Simulation summary

- bare (110)-oriented molybdenum surface, surface Mo atom (bonded to H and 10 Mo, and to S of the adsorbate; 0.1 Å above the adsorbate-free surface's top heavy atom) beside reacted MeSH (split into CH3S (on Mo) and H (on Mo)), coverage 0.89 per nm²: RPBE ΔSCF on r2SCAN+rVV10 geometries (remark: its lab check passed, but had no case like this; other products may be lower) Mo 3d5/2 binding energy (referenced to the Fermi level, calibrated to one measured line) 227.81 eV, Mo 3d5/2 chemical shift referenced to the substrate's own Mo 3d5/2 line -0.09 eV